compound, space group, functional, theoretical band-gap energy [eV]
RhAsPo, "P213, no. 198", HSE, 0.54